Computed values

## InGaZnO4 in the amorphous state, O atom (of a hydroxyl; neighbours Ga at 2.02 Å (which has 5 O), In at 2.28 Å (6 O), In at 2.33 Å (5 O); H at 0.983 Å; 0.98 Å from the defect) at interstitial H (charge +1; as a hydroxyl; nearest metals In at 2.5 Å, In at 2.7 Å, In at 2.7 Å, Ga at 2.7 Å and Ga at 2.8 Å)
LAK ΔSCF on r2SCAN geometries results
remark: a learned potential made the glass; without the cell's charged background, about 0.2 eV higher per unit of positive charge
O 1s core-level shift (CLS) from the mean O binding energy in the pristine film: 1.72 eV